Calculated properties

Crystal, Space group, System, experiment, Method, Remark, Electron effective mass [mₑ]
Li2TaNbO6, #148, at 2.5 gigapascals, -, GGA-PBE, -, 0.63
Cd2WMoO8, #3, -, -, TASK, "doubtful: the k-points may have missed a band edge, or a crossing of bands", 2.34
Ge4SSe7, #5, -, -, r²SCAN, -, 1.14
15R-SiC, R3m, +0.5% uniaxial strain along [0001], "unstrained SiC (15R, R3m): electron mass 1 m_e", WC, -, 0.35
Pb6SnSe7, #148, -, -, rSCAN, doubtful, 0.12
SrHfO3, #160, -, -, DFT-LDA, -, 0.48
TiSiC2, #156, -, -, GGA-PBEsol, doubtful, 0.77
Cd2Zn2S3Se, #160, "uniaxially strained by +3% along [0001], zero transverse strain", -, GGA-PBEsol, doubtful: the gap is so narrow that the bands may be inverted, 0.08
ScBi2FeO6, #146, ε_biax = +1% in the (0001) plane, -, GGA-PBE, doubtful, 3.77
Sr2ZrPbO6, #123, -, -, GGA-PBE, -, 0.21
KCaPbNbO6, #216, -, -, GGA-PBEsol, -, 0.29
LiCaBi, #216, -, -, revPBE, -, 0.14